Calculated properties

Within DFT (r2SCAN), PtB2SiO6 [R-3] is found to have an average volume per atom of 9.0 Å3/atom. Within WC, ordered Hf0.75Ti0.25P [P3m1] is found to have a DOS within ~0.4 eV of EF of 0.320 states/eV per atom. ordered Cr3Sn0.5Si0.5 [P-3] was studied in SCAN+rVV10 (remark: doubtful: it includes the strain energy of another functional's geometry), where its ΔE vs. Pm-3 order equals -2.900 meV per atom. ordered W0.5Mo0.5 [Cmm2] ((001) plane strained biaxially by +3%) was studied in DFT (r2SCAN), where its unit-cell edge length a equals 3.256 Å, its unit-cell parameter b equals 4.615 Å, its c-axis length equals 17.44 Å, its theoretical density equals 14.18 g/cm3, its mean NN distance equals 2.719 Å and its minimum first-shell coordination distance d_min of W equals 2.716 Å. Au3Cd4 [Immm] was studied in PET-OMat-S (machine-learned potential), where its K0 equals 77 GPa. Within DFT (PBEsol), Mg2GaAl3O8 [R3m] (+1.2% biaxial strain in the (10-10) plane) is found to have an orientationally averaged effective hole mass (harmonic average) of 1.595 m0, an E(ε) − E(0) of 2.886 meV per atom and a ⟨σ∥⟩ (tension positive) of 4.240 GPa. CuRhF6 [P-3] was studied in DFT (r2SCAN) (remark: doubtful: the run may have ended in a false, metastable or unconverged electronic or spin state), where its theoretical density equals 5.059 g/cm3, its mean NN distance equals 1.924 Å, its unit-cell edge length a equals 4.873 Å and its c-axis length equals 13.43 Å. disilicon dinitride oxide [Cmc21] was studied in TASK, where its electron band mass equals 0.47 m0.